First-principles data

wurtzite AlN, sulfur incorporated on the nitrogen sublattice next to zirconium incorporated on the aluminum sublattice, charge +1, spin 1/2, about Cs symmetry, nucleus: Al with 4 N at 1.86 to 1.90 Å, 3.23 Å from the atom with the most spin, mean of 2 alike
functional: PBEsol on HSE06 geometries
remark: the isotropic part lacks core polarization
isotropic hyperfine parameter a for ²⁷Al: 7.50 MHz
²⁷Al dipolar hyperfine coupling b (A∥ = a_iso + 2b): 0.87 MHz